Simulation summary

formula; case; functional; remark; result
bare TiN(100); "reaction TiCl4 → TiCl3* + Cl* at a full inhibitor layer of acetylacetone (enol) (bound by Hacac → C5H7O2* + ½ H2; 3.4 per nm²), less one molecule per cell,, 1.78 nm² cell, gas at 10 Pa"; transition-state theory on rev-vdW-DF2//r²SCAN+rVV10; "not checked against measurements; from a constrained structure, not a true saddle; the adsorbed precursor is ionized, so this holds only at about one per cell; the rate leaves out the wait in a deeper state, so may be far too fast; the top may be a constrained point on the way into the layer; with estimated vibrations"; "log10 of the net rate per site in s⁻¹, ignoring competing reactions (150 °C) 4.1; log10 of the net rate per site in s⁻¹, ignoring competing reactions (250 °C) 3.6; log10 of the net rate per site in s⁻¹, ignoring competing reactions (350 °C) 3.2"
hydroxylated m-ZrO2(-111) with 4.5 bridging OH/nm²; "reaction Ru(tmm)(CO)3 → Ru(tmm)(CO)2* + CO (Ru(tmm)(CO)3 = tricarbonyl(trimethylenemethane)ruthenium) at a full inhibitor layer of aniline (bound by aniline + OH* → C6H6N* + H2O; 2.3 per nm²), cell footprint 1.33 nm², gas pressure set to 10 Pa"; transition-state theory on optB88-vdW//r²SCAN+rVV10; "not checked against measurements; other bonds change too; with estimated vibrations"; "log10 of the net rate per site in s⁻¹, ignoring competing reactions (150 °C) -13.8; log10 of the net rate per site in s⁻¹, ignoring competing reactions (250 °C) -11.3; log10 of the net rate per site in s⁻¹, ignoring competing reactions (350 °C) -9.6"
amorphous Al2O3 with 7.2 OH per nm²; "reaction MoF6 → MoF5* + F* at a full inhibitor layer of butylphosphonic acid (bound by BuPO3H2 + OH* → PC4H10O3* + H2O; 5.4 per nm²), less one molecule per cell,, 1.11 nm² cell, gas at 10 Pa"; transition-state theory on HSE06-D3(BJ)//r²SCAN+rVV10; "not checked against measurements; a higher saddle may lie on the way; an unconfirmed saddle; one patch of a glass that a learned potential made; the product can fall back, so it assumes a further step that takes 1 s; the reference layer relaxed to a lower form; the slab has a lower form; with estimated vibrations"; "log10 of the net rate per site in s⁻¹, ignoring competing reactions (250 °C) -6.5; log10 of the net rate per site in s⁻¹, ignoring competing reactions (400 °C) -6.4; log10 of the net rate per site in s⁻¹, ignoring competing reactions (550 °C) -7.5"
methylated amorphous SiO2 as a model for SiOCH, with 2.8 Si–CH3 nm⁻² and 1.4 OH nm⁻²; "reaction [C4H11O3Si]* + Ru(tmm)(CO)3 → [C4H11O3Si]Ru(tmm)(CO)2* + CO (Ru(tmm)(CO)3 = tricarbonyl(trimethylenemethane)ruthenium) at a full inhibitor layer of butyltrihydroxysilane (bound by Si(nBu)(OH)3 → SiC4H11O3* + H*; 2.8 per nm²), less one molecule per cell,, cell footprint 1.45 nm², gas pressure set to 10 Pa"; transition-state theory on rev-vdW-DF2//r²SCAN+rVV10; "not checked against measurements; an unconfirmed saddle; one patch of a glass that a learned potential made; the slab may have a lower form; with estimated vibrations"; "log10 of the net rate per site in s⁻¹, ignoring competing reactions (150 °C) -16.4; log10 of the net rate per site in s⁻¹, ignoring competing reactions (250 °C) -13.4; log10 of the net rate per site in s⁻¹, ignoring competing reactions (350 °C) -11.3"
OH-terminated amorphous TiO2 (4.1 OH nm⁻²); "reaction [C2H5O]* + HfCl4 → Cl* + [C2H5O]HfCl3 at a full inhibitor layer of ethanol (bound by EtOH + OH* → C2H5O* + H2O; 4.1 per nm²), less one molecule per cell,, cell footprint 1.46 nm², gas pressure set to 10 Pa"; transition-state theory on rev-vdW-DF2//r²SCAN+rVV10; "not checked against measurements; a higher saddle may lie on the way; in the adsorbed product the ligand only bridges to the surface; no saddle was found; one patch of a glass that a learned potential made; the product can fall back, so it assumes a further step that takes 1 s; the products lie above the transition state; with estimated vibrations"; "log10 of the net rate per site in s⁻¹, ignoring competing reactions (150 °C) 0.6; log10 of the net rate per site in s⁻¹, ignoring competing reactions (250 °C) 3.9; log10 of the net rate per site in s⁻¹, ignoring competing reactions (350 °C) 4.1"
amorphous MoO3 with 4.1 OH per nm² (a model of molybdenum's native oxide); reaction O-H* + MoOF4 → O-MoOF3* + HF, 1.46 nm² cell, gas at 10 Pa; transition-state theory on rev-vdW-DF2//r²SCAN+rVV10; "this method missed its lab check on sticking probabilities; a lower path may exist; from a constrained structure, not a true saddle; one patch of a glass that a learned potential made; other bonds change too; the product isn't quite the equation's; with estimated vibrations"; "log10 of the net rate per site in s⁻¹, ignoring competing reactions (150 °C) 0.4; log10 of the net rate per site in s⁻¹, ignoring competing reactions (250 °C) 0.8; log10 of the net rate per site in s⁻¹, ignoring competing reactions (350 °C) 0.9; log10 of the net rate per site in s⁻¹, ignoring competing reactions (450 °C) 1.0"
OH-terminated amorphous HfO2 (6.7 OH nm⁻²); "reaction Hf(NEtMe)4 → HfC12H32N4(H)* (in which the surface's O-H bond parts, with what it took from the surface in brackets; Hf(NEtMe)4 = tetrakis(ethylmethylamido)hafnium) at a full inhibitor layer of acetylacetone (enol) (bound by Hacac + OH* → C5H7O2* + H2O; 3.3 per nm²), cell footprint 1.19 nm², gas pressure set to 10 Pa"; transition-state theory on HSE06-D3(BJ)//r²SCAN+rVV10; "not checked against measurements; a product has no bond to the surface, and might desorb; crowded by its periodic images; one patch of a glass that a learned potential made; the product can fall back, so it assumes a further step that takes 1 s; with estimated vibrations"; "log10 of the net rate per site in s⁻¹, ignoring competing reactions (150 °C) -27.9; log10 of the net rate per site in s⁻¹, ignoring competing reactions (250 °C) -26.4; log10 of the net rate per site in s⁻¹, ignoring competing reactions (350 °C) -25.4"
Ru(0001) (clean surface); "reaction Ru(dmpd)2 → C14H21Ru* + H* (by C-H scission; Ru(dmpd)2 = bis(2,4-dimethylpentadienyl)ruthenium) at a full inhibitor layer of aniline (bound by aniline → C6H6N* + ½ H2; 1.9 per nm²), less one molecule per cell,, cell footprint 1.57 nm², gas pressure set to 10 Pa"; transition-state theory on rev-vdW-DF2//r²SCAN+rVV10; "not checked against measurements; with estimated vibrations"; "log10 of the net rate per site in s⁻¹, ignoring competing reactions (150 °C) 4.2; log10 of the net rate per site in s⁻¹, ignoring competing reactions (250 °C) 4.1; log10 of the net rate per site in s⁻¹, ignoring competing reactions (350 °C) 4.1"
β-Si3N4(0001) with 6.0 OH/nm² and 6.0 NH/nm²; reaction OH* + EtOH → OEt* + H2O (EtOH = ethanol), cell footprint 1.50 nm², gas pressure set to 10 Pa; transition-state theory on optB88-vdW//r²SCAN+rVV10; "r2SCAN+rVV10 missed its lab check on sticking probabilities; the slab has a lower form"; "log10 of the net rate per site in s⁻¹, ignoring competing reactions (150 °C) -16.1; log10 of the net rate per site in s⁻¹, ignoring competing reactions (250 °C) -13.1; log10 of the net rate per site in s⁻¹, ignoring competing reactions (350 °C) -11.1; log10 of the net rate per site in s⁻¹, ignoring competing reactions (450 °C) -9.6"
Mo(110) (clean surface); "reaction [C4H9S]* + GaMe3 → Me* + [C4H9S]GaMe2 (GaMe3 = trimethylgallium) at a full inhibitor layer of butanethiol (bound by BuSH → C4H9S* + ½ H2; 5.9 per nm²), cell footprint 1.54 nm², gas pressure set to 10 Pa"; transition-state theory on r²SCAN+rVV10; "not checked against measurements; a higher saddle may lie on the way; from a constrained structure, not a true saddle; other bonds change too; with estimated vibrations"; "log10 of the net rate per site in s⁻¹, ignoring competing reactions (150 °C) -27.9; log10 of the net rate per site in s⁻¹, ignoring competing reactions (250 °C) -22.2; log10 of the net rate per site in s⁻¹, ignoring competing reactions (350 °C) -18.7"
Cu(111) (clean surface); reaction SiH2I2 → SiHI2* + H*, cell footprint 0.88 nm², gas pressure set to 10 Pa; transition-state theory on rev-vdW-DF2//r²SCAN+rVV10; "this method missed its lab check on sticking probabilities; assumes that the H is carried off; the adsorbed molecule has a nearly broken bond; with estimated vibrations"; "log10 of the net rate per site in s⁻¹, ignoring competing reactions (150 °C) -0.6; log10 of the net rate per site in s⁻¹, ignoring competing reactions (250 °C) 2.0; log10 of the net rate per site in s⁻¹, ignoring competing reactions (350 °C) 3.7; log10 of the net rate per site in s⁻¹, ignoring competing reactions (450 °C) 4.0"
disordered RuO2 layer on Ru(0001), with 3.8 OH per nm² (a model of ruthenium's native oxide); "reaction Ru(tmm)(CO)3 → Ru(tmm)(CO)2* + CO (Ru(tmm)(CO)3 = tricarbonyl(trimethylenemethane)ruthenium) at a full inhibitor layer of butanethiol (bound by BuSH + OH* → C4H9S* + H2O; 3.8 per nm²), cell footprint 1.57 nm², gas pressure set to 10 Pa"; transition-state theory on rev-vdW-DF2//r²SCAN+rVV10; "not checked against measurements; a higher saddle may lie on the way; from a constrained structure, not a true saddle; its electronic state is in doubt; one patch of a glass that a learned potential made; other bonds change too; the true top may be higher; with estimated vibrations"; "log10 of the net rate per site in s⁻¹, ignoring competing reactions (150 °C) -33.3; log10 of the net rate per site in s⁻¹, ignoring competing reactions (250 °C) -27.2; log10 of the net rate per site in s⁻¹, ignoring competing reactions (350 °C) -23.0"
W(110) (clean surface); "reaction [C4H12NSi]* + Mo(NtBu)2(NMe2)2 → NMe2* + [C4H12NSi]Mo(NtBu)2(NMe2)* (Mo(NtBu)2(NMe2)2 = bis(tert-butylimido)bis(dimethylamido)molybdenum) at a full inhibitor layer of bis(dimethylamino)dimethylsilane (bound by SiMe2(NMe2)2 → SiC4H12N* + C2H6N*; 1.3 per nm²), cell footprint 1.48 nm², gas pressure set to 10 Pa"; transition-state theory on optB88-vdW//r²SCAN+rVV10; "not checked against measurements; a higher saddle may lie on the way; with estimated vibrations"; "log10 of the net rate per site in s⁻¹, ignoring competing reactions (150 °C) -36.1; log10 of the net rate per site in s⁻¹, ignoring competing reactions (250 °C) -30.5; log10 of the net rate per site in s⁻¹, ignoring competing reactions (350 °C) -26.6"
hydroxylated (0001) surface of wurtzite ZnO with 5.6 bridging OH groups per nm²; "reaction BuSH → SBu* + H* (by S-H scission; BuSH = butanethiol), cell footprint 1.08 nm², gas pressure set to 10 Pa"; transition-state theory on HSE06-D3(BJ)//r²SCAN+rVV10; "r2SCAN+rVV10 missed its lab check on sticking probabilities; includes a rearrangement of the surface; no saddle was found; other bonds change too; the polar slab has an unscreened field; the product can fall back, so it assumes a further step that takes 1 s"; "log10 of the net rate per site in s⁻¹, ignoring competing reactions (150 °C) 4.4; log10 of the net rate per site in s⁻¹, ignoring competing reactions (250 °C) 4.4; log10 of the net rate per site in s⁻¹, ignoring competing reactions (350 °C) 2.7; log10 of the net rate per site in s⁻¹, ignoring competing reactions (450 °C) 0.4"
OH-terminated amorphous Ta2O5 (4.7 OH nm⁻²); "reaction O-H* + Ru(EtCp)2 → O-Ru(EtCp)* + EtCpH (Ru(EtCp)2 = bis(ethylcyclopentadienyl)ruthenium) at a full inhibitor layer of ethanol (bound by EtOH + OH* → C2H5O* + H2O; 4.7 per nm²), less one molecule per cell,, cell footprint 1.27 nm², gas pressure set to 10 Pa"; transition-state theory on ωB97M-V//r²SCAN+rVV10; "not checked against measurements; from a constrained structure, not a true saddle; one patch of a glass that a learned potential made; the slab has a lower form; with estimated vibrations"; "log10 of the net rate per site in s⁻¹, ignoring competing reactions (150 °C) -14.3; log10 of the net rate per site in s⁻¹, ignoring competing reactions (250 °C) -12.0; log10 of the net rate per site in s⁻¹, ignoring competing reactions (350 °C) -10.4"